Calculations on the band of the bend of CH bonded to two C and Hf (mixed with the Si-O stretch of OH bonded to Si; the 5th highest in wavenumber of 6 such; 2 modes per cell) at the reacting site after the step O-H* + HfCp(NMe2)3 → O-Hf(C5H5)(NMe2)2* + HNMe2 on alpha-cristobalite SiO<sub>2</sub> (101) surface carrying 4.9 × 10¹⁴ single silanols/cm² (1.6 nm² supercell) with r2SCAN+rVV10 (remark: the product may have lower forms) yield a fraction of the band's vibrational character from the assigned motion of 62 %.